an extra O atom in amorphous Ta50N32O18, in one cell, at the most stable site, with nearby atoms Ta 2.10, Ta 2.12, Ta 2.16, Ta 2.18 Å away, without zero-point energy by PBEsol on rescaled r2SCAN geometries (remark: not checked against measurements; the glass itself settled at a site, which makes this unsure; a most stable site has a host atom moved to another place, and a lower one may have been missed; a learned potential made the glass) => energy of solution per solute atom at the most favorable site with respect to gas-phase triplet O2 -4.44 eV
additional O atom in a-Ru50Ti50, in one cell, at the most stable site, with nearby atoms Ti 1.92, Ti 1.98, Ti 2.06, Ti 2.09 Å away, without zero-point energy by RPBE on rescaled r2SCAN geometries (remark: not checked against measurements; a learned potential made the glass) => energy of solution per solute atom at the most favorable site with respect to gas-phase triplet O2 -3.49 eV